DFT results

crystal & symmetry & case & theory & remark & result \\
\hline
orthorhombic CeZn3 & Pnma, #62 & Se at infinite dilution & DFT-r2SCAN & it replaces Zn & solution energy E_sol at solute saturation 1.56 eV; volume difference relative to the pure host 11.2 Å³ per solute atom \\
rhombohedral Mo3S4 & R-3, #148 & Cu at infinite dilution & DFT-r2SCAN & it replaces S & solution energy E_sol at solute saturation 1.61 eV; volume difference relative to the pure host 2.6 Å³ per solute atom \\
CaF2-type nickel disilicide & - & As at infinite dilution & DFT-r2SCAN & it replaces Si & solution energy E_sol at solute saturation 0.96 eV; volume difference relative to the pure host 6.1 Å³ per solute atom \\
hexagonal Sc2RuAl3 & P6_3/mmc, #194 & Cu at infinite dilution & DFT-r2SCAN & it replaces Ru & solution energy E_sol at solute saturation -0.08 eV; volume difference relative to the pure host -0.9 Å³ per solute atom \\
trigonal dichromium nitride & P-31m, #162 & Sb at infinite dilution & DFT-r2SCAN & it replaces Cr & solution energy E_sol at solute saturation 4.30 eV; volume difference relative to the pure host 11.9 Å³ per solute atom \\
L12 MnNi3 & Pm-3m, #221 & Al at infinite dilution & DFT-r2SCAN & it replaces Mn & solution energy E_sol at solute saturation 0.06 eV; volume difference relative to the pure host -1.2 Å³ per solute atom \\
WC-type MoN & P-6m2 & dilute W solute & DFT-r2SCAN & it replaces Mo & solution energy E_sol at solute saturation 0.39 eV; volume difference relative to the pure host 0.3 Å³ per solute atom \\
L12 Ni3Pt & Pm-3m, #221 & Zn at infinite dilution & DFT-r2SCAN & it replaces Ni & solution energy E_sol at solute saturation 0.29 eV; volume difference relative to the pure host 2.4 Å³ per solute atom \\
BaNb4O6 & P4/mmm & dilute N solute on O's site & DFT-r2SCAN & - & solution energy E_sol at solute saturation 0.63 eV; volume difference relative to the pure host -0.3 Å³ per solute atom \\
hexagonal La3HfBi5 & P6_3/mcm, #193 & Zn at infinite dilution & r2SCAN+rVV10 & it replaces Hf & solution energy E_sol at solute saturation 0.93 eV; volume difference relative to the pure host -1.9 Å³ per solute atom \\
orthorhombic FeAl6 & Cmcm, #63 & P at infinite dilution & DFT-r2SCAN & it replaces Al & solution energy E_sol at solute saturation 2.04 eV; volume difference relative to the pure host -2.2 Å³ per solute atom \\
antiperovskite Ti3InN & - & Si at infinite dilution & DFT-r2SCAN & it replaces In & solution energy E_sol at solute saturation 1.14 eV; volume difference relative to the pure host -7.8 Å³ per solute atom \\
orthorhombic Sc4GeS2 & Cmcm, #63 & Ga at infinite dilution & DFT-r2SCAN & it replaces Ge & solution energy E_sol at solute saturation 0.08 eV; volume difference relative to the pure host 1.4 Å³ per solute atom \\
AlB2-type tantalum diboride & P6/mmm, #191 & Rh at infinite dilution & DFT-r2SCAN & it replaces B & solution energy E_sol at solute saturation 1.14 eV; volume difference relative to the pure host 13.9 Å³ per solute atom; maximum binding energy between the solute and a neighbouring vacancy -0.20 eV \\
α-tungsten disilicide & - & Cr at infinite dilution & DFT-r2SCAN & it replaces W & solution energy E_sol at solute saturation 0.27 eV; volume difference relative to the pure host -4.3 Å³ per solute atom \\
D024 ZrPd3 & P6_3/mmc, #194 & Al at infinite dilution & DFT-r2SCAN & it replaces Zr & solution energy E_sol at solute saturation -0.15 eV; volume difference relative to the pure host -6.0 Å³ per solute atom \\